bare NiSi(010), in the setting Pnma, whose b is the shortest axis, surface Ni atom (bonded to 6 Si, and to Zn of the adsorbate; 1.4 Å below the adsorbate-free surface's top heavy atom) beside reacted ZnEt2 (split into C2H5Zn (on Ni and Si) and C2H5 (on Si)), coverage 0.44 per nm² / RPBE ΔSCF on r2SCAN+rVV10 geometries (remark: its lab check passed, but had no case like this; the thin slab distorts; the surface is metastable, as it has a lower form; other products may be lower) / Ni 2p3/2 binding energy shift relative to the substrate peak: -0.28 eV